Computed values

PBEsol run on KS9 (C2) finished: density ρ = 1.79 g/cm^3, E_hull (compound itself excluded from the hull) = 23 meV per atom